At the a learned potential, on slabs that it relaxed and DFT didn't level, ScHfSb (Cmcm) shows a Wulff-averaged surface energy from slabs optimized by a machine learning interatomic potential without DFT relaxation of 1.13 J/m^2, a surface area share of the dominant form in the equilibrium morphology (slabs relaxed by ML potential, not DFT) of 43 %, a flatness of the Wulff polyhedron based on surface slabs relaxed only with a machine-learned force field of 1.56, an elongation of the equilibrium crystal shape from slabs relaxed with a machine-learned potential rather than DFT of 1.01 and a sphericity of the equilibrium crystal shape from slabs relaxed with a machine-learning potential rather than DFT of 0.86.

According to a learned potential, on slabs that it relaxed and DFT didn't, hexagonal lanthanum(III) oxide (face: (0 0 1)) has a Wulff-averaged surface energy from slabs optimized by a machine learning interatomic potential without DFT relaxation of 0.99 J/m^2, a surface area share of the dominant form in the equilibrium morphology (slabs relaxed by ML potential, not DFT) of 73 %, a flatness of the Wulff polyhedron based on surface slabs relaxed only with a machine-learned force field of 1.08, an elongation of the equilibrium crystal shape from slabs relaxed with a machine-learned potential rather than DFT of 1, a sphericity of the equilibrium crystal shape from slabs relaxed with a machine-learning potential rather than DFT of 0.87 and a proportion of the equilibrium habit covered by {001} faces, based on MLP-relaxed slabs without DFT re-relaxation of 16 %.

At the a learned potential, on slabs that it relaxed and DFT didn't level, delta-SnAu shows a Wulff-averaged surface energy from slabs optimized by a machine learning interatomic potential without DFT relaxation of 0.96 J/m^2, a surface area share of the dominant form in the equilibrium morphology (slabs relaxed by ML potential, not DFT) of 21 %, a flatness of the Wulff polyhedron based on surface slabs relaxed only with a machine-learned force field of 1, an elongation of the equilibrium crystal shape from slabs relaxed with a machine-learned potential rather than DFT of 1.11 and a sphericity of the equilibrium crystal shape from slabs relaxed with a machine-learning potential rather than DFT of 0.97.

According to a learned potential, on slabs that it relaxed and DFT didn't, orthorhombic Bi3SnTi3La (Fmmm) has a Wulff-averaged surface energy from slabs optimized by a machine learning interatomic potential without DFT relaxation of 0.90 J/m^2, a surface area share of the dominant form in the equilibrium morphology (slabs relaxed by ML potential, not DFT) of 45 %, a flatness of the Wulff polyhedron based on surface slabs relaxed only with a machine-learned force field of 1.96, an elongation of the equilibrium crystal shape from slabs relaxed with a machine-learned potential rather than DFT of 1.01 and a sphericity of the equilibrium crystal shape from slabs relaxed with a machine-learning potential rather than DFT of 0.86.

At the a learned potential, on slabs that it relaxed and DFT didn't level, tetragonal SnMo5 (P4/nmm) shows a Wulff-averaged surface energy from slabs optimized by a machine learning interatomic potential without DFT relaxation of 1.33 J/m^2, a surface area share of the dominant form in the equilibrium morphology (slabs relaxed by ML potential, not DFT) of 67 %, a flatness of the Wulff polyhedron based on surface slabs relaxed only with a machine-learned force field of 3.88, an elongation of the equilibrium crystal shape from slabs relaxed with a machine-learned potential rather than DFT of 1 and a sphericity of the equilibrium crystal shape from slabs relaxed with a machine-learning potential rather than DFT of 0.68.

According to a learned potential, on slabs that it relaxed and DFT didn't, trigonal LaLi3As2 (P-3m1) (face: (0 0 1)) has a Wulff-averaged surface energy from slabs optimized by a machine learning interatomic potential without DFT relaxation of 0.73 J/m^2, a surface area share of the dominant form in the equilibrium morphology (slabs relaxed by ML potential, not DFT) of 75 %, a flatness of the Wulff polyhedron based on surface slabs relaxed only with a machine-learned force field of 1.2, an elongation of the equilibrium crystal shape from slabs relaxed with a machine-learned potential rather than DFT of 1, a sphericity of the equilibrium crystal shape from slabs relaxed with a machine-learning potential rather than DFT of 0.85 and a proportion of the equilibrium habit covered by {001} faces, based on MLP-relaxed slabs without DFT re-relaxation of 21 %.

At the a learned potential, on slabs that it relaxed and DFT didn't level, Y2Rh5B2Sb (P4/mbm) shows a Wulff-averaged surface energy from slabs optimized by a machine learning interatomic potential without DFT relaxation of 1.92 J/m^2, a surface area share of the dominant form in the equilibrium morphology (slabs relaxed by ML potential, not DFT) of 30 %, a flatness of the Wulff polyhedron based on surface slabs relaxed only with a machine-learned force field of 1.08, an elongation of the equilibrium crystal shape from slabs relaxed with a machine-learned potential rather than DFT of 1 and a sphericity of the equilibrium crystal shape from slabs relaxed with a machine-learning potential rather than DFT of 0.96.

According to a learned potential, on slabs that it relaxed and DFT didn't, Ba2H3I (P-3m1) (face: (0 0 1)) has a Wulff-averaged surface energy from slabs optimized by a machine learning interatomic potential without DFT relaxation of 0.44 J/m^2, a surface area share of the dominant form in the equilibrium morphology (slabs relaxed by ML potential, not DFT) of 65 %, a flatness of the Wulff polyhedron based on surface slabs relaxed only with a machine-learned force field of 1, an elongation of the equilibrium crystal shape from slabs relaxed with a machine-learned potential rather than DFT of 1.08, a sphericity of the equilibrium crystal shape from slabs relaxed with a machine-learning potential rather than DFT of 0.89 and a proportion of the equilibrium habit covered by {001} faces, based on MLP-relaxed slabs without DFT re-relaxation of 13 %.

At the a learned potential, on slabs that it relaxed and DFT didn't level, orthorhombic Sm2O3 (samarium(III) oxide) (Cmc21) shows a Wulff-averaged surface energy from slabs optimized by a machine learning interatomic potential without DFT relaxation of 1.25 J/m^2, a surface area share of the dominant form in the equilibrium morphology (slabs relaxed by ML potential, not DFT) of 30 %, a flatness of the Wulff polyhedron based on surface slabs relaxed only with a machine-learned force field of 1.02, an elongation of the equilibrium crystal shape from slabs relaxed with a machine-learned potential rather than DFT of 1.01 and a sphericity of the equilibrium crystal shape from slabs relaxed with a machine-learning potential rather than DFT of 0.94.

At the a learned potential, on slabs that it relaxed and DFT didn't level, hexagonal ZnSrOSe (P63mc) shows a Wulff-averaged surface energy from slabs optimized by a machine learning interatomic potential without DFT relaxation of 0.79 J/m^2, a surface area share of the dominant form in the equilibrium morphology (slabs relaxed by ML potential, not DFT) of 60 %, a flatness of the Wulff polyhedron based on surface slabs relaxed only with a machine-learned force field of 1, an elongation of the equilibrium crystal shape from slabs relaxed with a machine-learned potential rather than DFT of 2.5 and a sphericity of the equilibrium crystal shape from slabs relaxed with a machine-learning potential rather than DFT of 0.85.

At the a learned potential, on slabs that it relaxed and DFT didn't level, SrSc2Sb (Cmcm) shows a Wulff-averaged surface energy from slabs optimized by a machine learning interatomic potential without DFT relaxation of 0.75 J/m^2, a surface area share of the dominant form in the equilibrium morphology (slabs relaxed by ML potential, not DFT) of 47 %, a flatness of the Wulff polyhedron based on surface slabs relaxed only with a machine-learned force field of 2.1, an elongation of the equilibrium crystal shape from slabs relaxed with a machine-learned potential rather than DFT of 1.01 and a sphericity of the equilibrium crystal shape from slabs relaxed with a machine-learning potential rather than DFT of 0.83.

According to a learned potential, on slabs that it relaxed and DFT didn't, GdGaGe (P-6m2) (face: (0 0 1)) has a Wulff-averaged surface energy from slabs optimized by a machine learning interatomic potential without DFT relaxation of 0.85 J/m^2, a surface area share of the dominant form in the equilibrium morphology (slabs relaxed by ML potential, not DFT) of 72 %, a flatness of the Wulff polyhedron based on surface slabs relaxed only with a machine-learned force field of 1, an elongation of the equilibrium crystal shape from slabs relaxed with a machine-learned potential rather than DFT of 1.04, a sphericity of the equilibrium crystal shape from slabs relaxed with a machine-learning potential rather than DFT of 0.93 and a proportion of the equilibrium habit covered by {001} faces, based on MLP-relaxed slabs without DFT re-relaxation of 0.0 %.

At the a learned potential, on slabs that it relaxed and DFT didn't level, tetragonal YLuO2Cl2 (P4mm) (face: (0 0 1)) shows a Wulff-averaged surface energy from slabs optimized by a machine learning interatomic potential without DFT relaxation of 0.60 J/m^2, a surface area share of the dominant form in the equilibrium morphology (slabs relaxed by ML potential, not DFT) of 46 %, a flatness of the Wulff polyhedron based on surface slabs relaxed only with a machine-learned force field of 3.26, an elongation of the equilibrium crystal shape from slabs relaxed with a machine-learned potential rather than DFT of 1, a sphericity of the equilibrium crystal shape from slabs relaxed with a machine-learning potential rather than DFT of 0.76 and a proportion of the equilibrium habit covered by {001} faces, based on MLP-relaxed slabs without DFT re-relaxation of 46 %.

At the a learned potential, on slabs that it relaxed and DFT didn't level, trigonal YSF (yttrium sulfide fluoride) (P-3m1) shows a Wulff-averaged surface energy from slabs optimized by a machine learning interatomic potential without DFT relaxation of 0.90 J/m^2, a surface area share of the dominant form in the equilibrium morphology (slabs relaxed by ML potential, not DFT) of 47 %, a flatness of the Wulff polyhedron based on surface slabs relaxed only with a machine-learned force field of 1, an elongation of the equilibrium crystal shape from slabs relaxed with a machine-learned potential rather than DFT of 2.17 and a sphericity of the equilibrium crystal shape from slabs relaxed with a machine-learning potential rather than DFT of 0.84.

According to a learned potential, on slabs that it relaxed and DFT didn't, monoclinic AlEuF5 (C2/m) has a Wulff-averaged surface energy from slabs optimized by a machine learning interatomic potential without DFT relaxation of 0.47 J/m^2, a surface area share of the dominant form in the equilibrium morphology (slabs relaxed by ML potential, not DFT) of 31 %, a flatness of the Wulff polyhedron based on surface slabs relaxed only with a machine-learned force field of 1.3, an elongation of the equilibrium crystal shape from slabs relaxed with a machine-learned potential rather than DFT of 1.38 and a sphericity of the equilibrium crystal shape from slabs relaxed with a machine-learning potential rather than DFT of 0.88.

At the a learned potential, on slabs that it relaxed and DFT didn't level, tetragonal BiLaSrTe (P4/mmm) (face: (0 0 1)) shows a Wulff-averaged surface energy from slabs optimized by a machine learning interatomic potential without DFT relaxation of 0.52 J/m^2, a surface area share of the dominant form in the equilibrium morphology (slabs relaxed by ML potential, not DFT) of 65 %, a flatness of the Wulff polyhedron based on surface slabs relaxed only with a machine-learned force field of 1.1, an elongation of the equilibrium crystal shape from slabs relaxed with a machine-learned potential rather than DFT of 1, a sphericity of the equilibrium crystal shape from slabs relaxed with a machine-learning potential rather than DFT of 0.81 and a proportion of the equilibrium habit covered by {001} faces, based on MLP-relaxed slabs without DFT re-relaxation of 35 %.